Computed values

compound	space group	case	method	remark	result
K2 Pt1 S2	C2/m	Ga-on-Pt substitution, 1 out of 7	DFT-PBE	doubtful: it includes the strain energy of another functional's geometry	energy of substitution 1.1 eV
Cd1 K1 Sb1	P4/nmm	Te-on-Sb substitution, 1 out of 8	PET-OMat-S (machine-learned potential)	-	energy of substitution -0.7 eV
Ag1 P1 S3	C2/m	(1 1 0) surface, 22.6 Å slab	DFT-PBE	-	ionization energy 5.7 eV
Ag6InSn	P4/mmm	Ge substituting for In, 1 in 4	DFT-PBEsol	-	cell length a 4.165 Å; lattice parameter c 8.221 Å; average distance from the impurity site to the 12 nearest atoms 2.903 Å; relative variation of the volume per atom -0.543 %